crystal; space group; method; formation enthalpy [eV/atom]; observed
cobalt monoselenide (CoSe); P6₃mc; r²SCAN+rVV10; -0.25; CoSe (P63/mmc): formation enthalpy = -14.6 kcal/mol (298 K)
rhenium(IV) fluoride (ReF₄); I4/m; DFT-r2SCAN; -2.18; -